Computed values

Within r2SCAN meta-GGA, monoclinic ZrCu₂Al₄ in P2₁/m is found to have an interband part of Im ε(ω) at a photon energy of 0.5 eV of 50, an interband part of Im ε(ω) at a photon energy of 0.75 eV of 42, an interband part of Im ε(ω) at a photon energy of 1 eV of 36, an interband part of Im ε(ω) at a photon energy of 1.25 eV of 34, an interband part of Im ε(ω) at a photon energy of 1.5 eV of 30 and an interband part of Im ε(ω) at a photon energy of 2 eV of 26. monoclinic Al₁₀Si₂O₁₉ in Pm was studied in r2SCAN + SOC, where its hole-band spin splitting equals 1 meV and its SOC-induced conduction-band spin splitting equals 0.00 meV. tetragonal PaNpN₂Se in I4mm was studied in r2SCAN meta-GGA, where its distance to the convex hull equals 0.0 meV atom⁻¹, its cohesive energy per atom equals 6.51 eV/atom, its ρ_calc equals 10.24 g cm⁻³ and its heat of formation with spin-orbit effects included equals -1.917 eV/atom. Within r2SCAN meta-GGA, Sc4Pd3Au in R-3m is found to have a wavelength of the dip in R(λ) of 440 nm and a reflectivity at the bottom of the spectral dip of 20 %.